crystal	space group	case	theory	remark	result
LiInI₄O₁₂	P-1, No. 2	-	rVV10	-	V/N 15 Å3/atom
KCoCl₃	-	(10-10) film, film thickness ~12 Å, plane indexed on the ordered lattice, Rb replacing the outermost K atoms	SOGGA	-	magnetic moment per atom 0.6 μ_B/atom
Pb₂SeTe	Pmm2, No. 25	-	r²SCAN+rVV10+SOC	-	V/N 32 Å3/atom
NbNi₂Al₃	P4/mmm, No. 123	(110)-oriented surface, 4.0-Å-thick slab	WC	-	calculated band gap 0.0 eV
Mn4VFeAl2	P4/mmm	-	DFT-PBEsol	doubtful	magnetic moment per atom 0.6 μ_B/atom
YSc₂Cu	Cmcm, No. 63	(110)-oriented surface, 12.7-Å-thick slab	r²SCAN+rVV10	-	E_vac − EF 3.4 eV
Al₄As₃P	Pm-3m, No. 221	-	SevenNet-0 (machine-learned potential)	-	transverse acoustic velocity vT in polycrystalline form 3.076 km s⁻¹; Debye temperature from elastic constants 389.7 K
Hf₃ZrO₈	Pmm2, No. 25	neutral missing O atom (v_{O}) (site 3 of 6), 24-atom supercell, elemental reference states	DFT-PBEsol	-	E_f 6.3 eV
Hf3WPd4Si4	Pm	-	DFT-PBEsol	-	formation enthalpy -0.8 eV atom⁻¹
HfTiSe4	Imma	(110) surface, 7.7 Å film	GAM	-	valence band maximum below the vacuum level 5.2 eV
InAl₅As₂Sb₄	P3m1, No. 156	Si atom occupying a Sb lattice site (Si_{Sb}) (site 3 of 4), 1 out of 12	DFT-PBEsol	doubtful	energy of substitution 0.8 eV
CoIn₄	Pm-3m, No. 221	-	DFT-HSE06	-	V/N 24 Å3/atom
BaSrUNiO₆	F-43m, No. 216	-	DFT-PBEsol	-	Voigt–Reuss–Hill shear modulus 53.24 GPa; Hill-averaged Young's modulus 141.0 GPa; highest Γ-point phonon frequency of the simulation cell 718.1 cm⁻¹; Poisson's ratio νH in the Hill approximation 0.324; longitudinal sound velocity vl (polycrystalline) 5.223 km s⁻¹; transverse acoustic velocity vT in polycrystalline form 2.666 km s⁻¹
In₂GaAl₅N₈	Cm, No. 8	-	DFT-HSE06	-	calculated width of the largest electronic gap close to EF 3.150 eV; calculated energy gap between occupied and unoccupied states 3.150 eV
SrSi₂ (strontium disilicide)	R-3m, No. 166	Ba atom occupying a Sr lattice site (Ba_{Sr}), 1 out of 8	DFT-r2SCAN	doubtful: it includes the strain energy of another functional's geometry	energy of substitution 0.2 eV
La₄AsPTe₂	Pmm2, No. 25	-	DFT-HSE06	-	bulk modulus 64 GPa
Ga₂AlN₂P	P3m1, No. 156	Sn atom occupying a Ga lattice site (Sn_{Ga}) (next to 4 N), 1 out of 8	DFT (LDA)	-	electronic density of states near the Fermi level (within about 0.4 eV) 0.150 states/eV per atom
MgV₂O₄	Imma, No. 74	Sb atom occupying a Mg lattice site (Sb_{Mg}), 1 out of 4	DFT-HSE06	-	electronic density of states near the Fermi level (within about 0.4 eV) 0.085 states/eV per atom; spin polarization near EF 99.59 %; total spin moment per cell 17 Bohr magnetons; largest local magnetic moment (spin contribution) 1.861 Bohr magnetons
ScZrTi2P2	I4mm	-	DFT-r2SCAN	-	length of lattice vector a 3.707 angstrom; cell parameter along the c axis 14.42 angstrom
KHSe3	P-1	(100) surface, 12.6 Å film	HISS	-	calculated lowest direct bandgap 2.298 eV
InGa₃P₃As	Amm2, No. 38	Sn atom occupying a Ga lattice site (Sn_{Ga}) (next to 1 As and 3 P), 1 out of 12	DFT-PBEsol	doubtful	energy of substitution 1.4 eV
Ca₁₀PbSb₅	C2/m, No. 12	short dopant–dopant distance	DFT-PBEsol	-	pairwise interaction energy ΔE_int (positive = repulsive) -0.064 eV
Zn₂SiO₄ (zinc silicate)	I-42d, No. 122	As atom occupying a Zn lattice site (As_{Zn}), 1 out of 8	DFT-PBEsol	-	energy of substitution 3.8 eV
Bi3Te2Se2	C2/m	(001) surface, 14.8 Å film	DFT-r2SCAN	-	surface formation energy 0.2 J m-2